Simulation summary

1. stannic oxide (SnO2) (space group P4_2/mnm), cleavage along the (100) plane, rutile-type, interlayer spacing 0.53 Å at the cleavage plane, O as the top layer of each surface: r2SCAN (remark: on a k-mesh that may miss the band edges) computed band gap (at a rigid opening of 1.05 Å) 1.57 eV, computed band gap (at a rigid opening of 1.4 Å) 1.60 eV, computed band gap (at a rigid opening of 1.9 Å) 1.60 eV, computed band gap (at a rigid opening of 2.6 Å) 1.66 eV, computed band gap (at a rigid opening of 3.6 Å) 1.71 eV
2. molybdenum(IV) sulfide (MoS2) (space group P6_3/mmc), 2H, uniaxial tensile stress along [0001]: r2SCAN+rVV10 (remark: on a k-mesh that may miss the band edges) computed band gap (at 10% tensile strain) 1.48 eV, computed band gap (at 11.3% tensile strain) 1.52 eV, computed band gap (at 11.9% tensile strain) 1.53 eV, computed band gap (at 12.5% tensile strain) 1.54 eV, computed band gap (at 13.1% tensile strain) 1.55 eV, computed band gap (at 13.8% tensile strain) 1.56 eV
3. cuprous iodide (CuI) (space group F-43m), tensile axis ∥ [110], all other σij = 0: HSE06 on r2SCAN geometries (remark: past the first instability in r2SCAN; on a coarse k-mesh that may miss the band edges) band gap (at r2SCAN's highest stress) 2.53 eV
4. aluminum nitride (AlN) (space group P6_3mc), (10-10) cleavage through a layer of substitutional Ca on Al sites, wurtzite (B4), planar density of Ca: 1.62 at./nm² (1 per 4 planar primitive cells), electrically neutral cell, cut through the 1.79 Å interlayer gap, termination: Al and N on both sides, Ca in the crystal, pre-cleavage: r2SCAN (remark: on a k-mesh that may miss the band edges) computed band gap (with any defect levels) 0.00 eV